Calculated properties

crystal	case	functional	remark	Ga 1s BE shift (initial state only) vs. mean Ga BE of the defect-free film [eV]	Ga 1s binding energy shift without final-state effects, relative to the same atom in the absence of the defect [eV]
low-density non-crystalline InGaZnO4 (mass density 5.24 g/cm³)	Ga atom (bonded to 3 O and 1 H; to 4 O without the defect; 1.80 Å from the defect) at an O vacancy holding one H (charge +1; as H on metal; the missing O was bonded to 2 Ga and 1 Zn; nearest metals Ga at 1.8 Å, Ga at 1.9 Å, Zn at 2.6 Å, Zn at 3.0 Å and Zn at 3.2 Å)	DFT-r2SCAN	not checked against measurements; a learned potential made the glass; without the cell's charged background, about 0.2 eV higher per unit of positive charge; with the core hole its sign may differ	0.78	0.86
glassy Ga2O3	Ga atom (bonded to 4 O and 1 H; to 4 O without the defect; 1.65 Å from the defect) at interstitial H (charge -1; as H on metal; nearest metals Ga at 1.6 Å, Ga at 1.7 Å, Ga at 2.5 Å, Ga at 2.6 Å and Ga at 3.2 Å)	DFT-r2SCAN	not checked against measurements; a learned potential made the glass; usually not the lowest form at this charge; without the cell's charged background, about 0.2 eV higher per unit of positive charge; with the core hole its sign may differ	-0.04	-0.25